We ran r²SCAN on an O atom (bonded to 1 In, 1 Ga and 1 Zn; 3.20 Å from the defect) at interstitial H (charge -1; as a hydroxyl; nearest metals Zn at 2.4 Å, In at 2.6 Å, In at 3.0 Å, Ga at 3.2 Å and Ga at 3.2 Å) in InGaZnO$_{4}$ (amorphous, low density, 5.24 g/cm³) (remark: such values missed their lab check; a learned potential made the glass; metals trap two of the electrons, and in HSE06 such forms are almost never as stable as charge +1; includes a lasting rearrangement of the glass) and found that its quadrupole coupling C_Q of ¹⁷O is 5.06 MHz and its field-gradient asymmetry η is 0.22.